1. monoclinic Sr$_{2}$ScNbO$_{6}$ (space group C2/m), +1.2% shear strain between [001] and [010]: r2SCAN E$_{strained}$ − E$_{unstrained}$ 0.201 meV atom⁻¹, shearing stress (τ) 0.422 GPa
2. A15 trivanadium silicide, +1.6% uniaxial strain along [111]: MACE-MPA-0 (machine-learned potential) E$_{strained}$ − E$_{unstrained}$ 1.890 meV atom⁻¹, longitudinal stress in uniaxial tension (+) or compression (−) 2.959 GPa
3. orthorhombic InGa$_{3}$NP$_{2}$As (space group Pmm2), +3% biaxial strain in the (001) plane, other dimensions held: MACE-MPA-0 (machine-learned potential) E$_{strained}$ − E$_{unstrained}$ 18.39 meV atom⁻¹, average in-plane normal stress (+ tensile, − compressive) 4.654 GPa
4. monoclinic In$_{2}$C$_{3}$N$_{6}$ (space group C2/m), +3% uniaxial strain along [100], other dimensions held: PBEsol E$_{strained}$ − E$_{unstrained}$ 3.994 meV atom⁻¹, longitudinal stress in uniaxial tension (+) or compression (−) 3.498 GPa